DD-r2SCAN gives Si on As's site next to a vacancy of Ga in zinc-blende GaAs (space group F-43m) (net spin 0 μB at charge 0 and 1 μB at charge -1) (remark: it has rearranged away from the named sites; the same atoms are lower as another defect; one charge is never the lowest (negative U); one vibration describes it poorly; from an extrapolated curve; such values missed their lab check) a HR factor, q = 0, starting at the q = -1 geometry of 25.
DD-r2SCAN gives a Zr atom occupying a Si lattice site adjacent to Li at an interstitial site in α-quartz SiO$_{2}$ (spin state with total moment 1 μB for defect charge 0 and 0 μB for defect charge -1) (remark: a lower electronic state was found; one vibration describes it poorly; such values missed their lab check) a HR factor, q = 0, starting at the q = -1 geometry of 67, an effective mode energy in charge state 0, one-dimensional 0/-1 configuration coordinate of 58 meV, a HR factor, q = -1, starting at the q = 0 geometry of 57, an effective mode energy in charge state -1, one-dimensional 0/-1 configuration coordinate of 41 meV and a full width at half maximum of the emission band at 0 K for hole capture at charge -1 of 0.55 eV.
DD-r2SCAN predicts that a B atom occupying an Al lattice site adjacent to a N vacancy defect in aluminum nitride (AlN) (spin state with total moment 1 μB for defect charge 0 and 0 μB for defect charge -1) (remark: a lower electronic state was found; one vibration describes it poorly; such values missed their lab check) has a HR factor, q = 0, starting at the q = -1 geometry of 25, an effective mode energy in charge state 0, one-dimensional 0/-1 configuration coordinate of 69 meV, a HR factor, q = -1, starting at the q = 0 geometry of 27, an effective mode energy in charge state -1, one-dimensional 0/-1 configuration coordinate of 52 meV and a full width at half maximum of the emission band at 0 K for hole capture at charge -1 of 0.50 eV.
HSE06 gives a Hf atom occupying a Si lattice site adjacent to O at an interstitial site in β-Si$_{3}$N$_{4}$ (space group P6$_{3}$/m) (spin state with total moment 0 μB for defect charge 0 and 1 μB for defect charge -1) (remark: a lower electronic state was found; one charge is never the lowest (negative U); one vibration describes it poorly; such values missed their lab check) a HR factor, q = 0, starting at the q = -1 geometry of 62, an effective mode energy in charge state 0, one-dimensional 0/-1 configuration coordinate of 41 meV, a HR factor, q = -1, starting at the q = 0 geometry of 57 and an effective mode energy in charge state -1, one-dimensional 0/-1 configuration coordinate of 49 meV.
HSE06 predicts that an Al vacancy defect in rhombohedral perovskite AlLaO$_{3}$ (spin state with total moment 0 μB for defect charge -1 and 1 μB for defect charge -2) (remark: one charge is never the lowest (negative U); one vibration describes it poorly; from an extrapolated curve; such values missed their lab check) has a HR factor, q = -1, starting at the q = -2 geometry of 24 and a HR factor, q = -2, starting at the q = -1 geometry of 120.